DFT results

W2S3Se in Pmn21, sheet, 1 layer / r2SCAN+rVV10 (remark: doubtful) / conduction band minimum below the vacuum level: 3.56 eV
Ga4AlPAs4 in I-4m2, #119, (100) face, 4.0-Å-thick slab / HSE06 / conduction band minimum below the vacuum level: 3.43 eV
thortveitite-type In2Ge2O7 in C2/m, #12, (110) face, 10.6-Å-thick slab / HSE06 / conduction band minimum below the vacuum level: 5.46 eV
CdSbS2Cl in Pnma, #62, (001) face, 12.8-Å-thick slab / MS2 / conduction band minimum below the vacuum level: 4.56 eV
InAlO3 in C2/m, #12, (100) face, 12.6-Å-thick slab / PBE0@PBE / conduction band minimum below the vacuum level: 3.39 eV
ZrO2 in Pca21, #29, (010) face, 15.3-Å-thick slab / r2SCAN / conduction band minimum below the vacuum level: 3.43 eV [lab value: ZrO2 (phase not stated): electron affinity = 2.4 eV]
tetragonal SrC2, (110) face, 5.8-Å-thick slab / PBE / conduction band minimum below the vacuum level: 2.64 eV
δ-GaSe, two-dimensional structure, 3 ML / PBE+D3(BJ) / conduction band minimum below the vacuum level: 4.04 eV [lab value: GaSe (phase not stated): electron affinity = 3.35 eV]
SiO2 in I-4, #82, (110) face, 6.3-Å-thick slab / AM05 / conduction band minimum below the vacuum level: 4.62 eV [lab value: SiO2 (phase not stated): electron affinity = 0.9 eV]
Sb2S3 in R-3m, #166, two-dimensional structure, layer count 1 / r2SCAN+D4 / conduction band minimum below the vacuum level: 4.96 eV
TlAlPAs in P3m1, #156, (11-20) face, 10.3-Å-thick slab / WC / conduction band minimum below the vacuum level: 4.26 eV
CuPt-ordered InGaAs2 in R3m, #160, (11-20) face, 4.2-Å-thick slab / LDA / conduction band minimum below the vacuum level: 3.82 eV